First-principles data

Task: estimate the MACE-MPA-0 (machine-learned potential) result for Pd3Cu (space group P6_3/mmc).
Answer: single-crystal elastic constant C44 32.43 GPa, Poisson's ratio (Hill) 0.362, vL (polycrystal) 4.279 km/s, aggregate shear-wave velocity VS 1.991 km/s and ΘD (elastic) 272.2 K

Q: What does MACE-MPA-0 (machine-learned potential) give for MgSc3In2 (space group P4/mmm)?
A: The single-crystal elastic constant C44 is 52.33 GPa and the Poisson's ratio (Hill) is 0.312.

Q: What does SevenNet-0 (machine-learned potential) give for TiNi8 (space group I4/mmm)?
A: The single-crystal elastic constant C44 is 101.3 GPa, the Poisson's ratio (Hill) is 0.335, the vL (polycrystal) is 5.902 km/s, the aggregate shear-wave velocity VS is 2.942 km/s and the ΘD (elastic) is 441.5 K.

Task: estimate the SevenNet-l3i5 (machine-learned potential) result for Co2AgCu (space group P3m1).
Answer: single-crystal elastic constant C44 33.33 GPa and Poisson's ratio (Hill) 0.367

Q: What does Stillinger-Weber (force field) give for ordered Zn0.2Cd0.8Se0.8S0.2 (space group I-4)?
A: The single-crystal elastic constant C44 is 37.16 GPa, the largest normal-mode wavenumber at the simulation cell's Brillouin-zone center is 350.9 cm⁻¹, the enthalpy of mixing ΔH_mix from the I-4 end members ZnCd4Se5 and ZnCd4S5 is 3.666 meV/atom, the Poisson's ratio (Hill) is 0.260, the vL (polycrystal) is 4.293 km/s and the aggregate shear-wave velocity VS is 2.445 km/s.

Task: estimate the EAM (force field) result for ZrPd2Au (space group I4/mmm).
Answer: single-crystal elastic constant C44 48.11 GPa, Poisson's ratio (Hill) 0.425, vL (polycrystal) 4.010 km/s, aggregate shear-wave velocity VS 1.446 km/s and ΘD (elastic) 187.4 K

Task: estimate the MACE-MPA-0 (machine-learned potential) result for ZrW2Mo3N6 (space group P312).
Answer: single-crystal elastic constant C44 169.5 GPa, Poisson's ratio (Hill) 0.302, vL (polycrystal) 7.347 km/s, aggregate shear-wave velocity VS 3.916 km/s and ΘD (elastic) 597.0 K

Task: estimate the MACE-MPA-0 (machine-learned potential) result for CaNiCN (space group P4/nmm).
Answer: single-crystal elastic constant C44 77.01 GPa, Poisson's ratio (Hill) 0.280, vL (polycrystal) 6.911 km/s, aggregate shear-wave velocity VS 3.821 km/s and ΘD (elastic) 562.2 K

Q: What does PBEsol give for Cs2RhF4Cl2 (space group I4/mmm)?
A: The single-crystal elastic constant C44 is 3.81 GPa, the maximum site-projected spin moment is 0.600 μB, the Poisson's ratio (Hill) is 0.270, the vL (polycrystal) is 2.132 km/s, the aggregate shear-wave velocity VS is 1.196 km/s and the ΘD (elastic) is 139.5 K.

Q: What does PET-OMAD-S (machine-learned potential) give for Si7C5Ge2 (space group I-4m2)?
A: The single-crystal elastic constant C44 is 110.8 GPa, the Poisson's ratio (Hill) is 0.262 and the Vickers hardness (empirical model) is 13.52 GPa.

Task: estimate the EAM (force field) result for Co5Pt3Pd2 (space group P4/mmm).
Answer: single-crystal elastic constant C44 96.89 GPa and Poisson's ratio (Hill) 0.361

Q: What does EAM (force field) give for PtPd2Au (space group C2/m)?
A: The single-crystal elastic constant C44 is 37.70 GPa, the Poisson's ratio (Hill) is 0.390, the vL (polycrystal) is 4.025 km/s, the aggregate shear-wave velocity VS is 1.709 km/s and the ΘD (elastic) is 231.9 K.

Q: What does PBEsol give for Sc2PdAg (space group Fm-3m)?
A: The single-crystal elastic constant C44 is 42.68 GPa, the Poisson's ratio (Hill) is 0.359, the vL (polycrystal) is 4.709 km/s, the aggregate shear-wave velocity VS is 2.205 km/s and the ΘD (elastic) is 280.3 K.

Task: estimate the PBEsol result for Co6BSn2 (space group Fm-3m).
Answer: single-crystal elastic constant C44 120.7 GPa, maximum site-projected spin moment 0.097 μB, Poisson's ratio (Hill) 0.273, vL (polycrystal) 6.020 km/s, aggregate shear-wave velocity VS 3.365 km/s and ΘD (elastic) 494.7 K

Q: What does EAM (force field) give for CoNi3Cu2 (space group P-3m1)?
A: The single-crystal elastic constant C44 is 64.42 GPa, the Poisson's ratio (Hill) is 0.293, the vL (polycrystal) is 5.354 km/s, the aggregate shear-wave velocity VS is 2.897 km/s and the ΘD (elastic) is 430.0 K.

Task: estimate the PET-OMat-S (machine-learned potential) result for NiAg8 (space group I4/mmm).
Answer: single-crystal elastic constant C44 38.95 GPa, Poisson's ratio (Hill) 0.383, vL (polycrystal) 3.587 km/s, aggregate shear-wave velocity VS 1.560 km/s and ΘD (elastic) 204.0 K